According to PET-OMat-S (machine-learned potential), trigonal Sn₂Ge₅Si (No. 156) (uniaxial strain ∥ [0001]: +1.5%) (remark: without LO-TO splitting) has a top zone-centre optical mode of 350 cm^-1. According to TM, Hf3MoRu2 (P4/mmm) has a volume of 17.1 Å^3/atom. At the DFT (PBEsol) level, hexagonal TiZrIn (No. 194) shows an elastic modulus C33 of 182.0 GPa, an elastic modulus C44 of 57.00 GPa, an unscreened plasma energy averaged over polarisation directions of 3.568 eV, a Drude plasma frequency for light polarized in the basal plane of 2.720 eV, an unscreened plasma frequency along c of 4.836 eV and a directionally averaged resistivity–mean free path product of 11.77 10⁻¹⁶ Ω m². At the r2SCAN meta-GGA level, wurtzite carborundum (uniaxial strain ∥ [11̄00]: +2.4%) shows a calculated direct band gap of 4.276 eV. When unstrained SiC (cubic, F-43m) is measured, the smallest direct gap is 6.0 eV (300 K).